DFT results

Hf2Zr3TaN6 (P3m1) by SCAN -> volume per atom 12 Å³/atom
tetragonal In2PAs (P-4m2, No. 115) by DFT (r2SCAN) -> volume per atom 27 Å³/atom
trigonal CrMoN2 (P-3m1, No. 164), (0001) biaxial strain, ε = +2.4% by DFT-PBE (remark: doubtful) -> out-of-plane strain ε_⊥ for the (0001) orientation -1.248 %
GeBr4 (P21/c), +4.5% biaxial strain in the (001) plane by r2SCAN+D3(BJ) -> theoretical minimum direct band gap 3.435 eV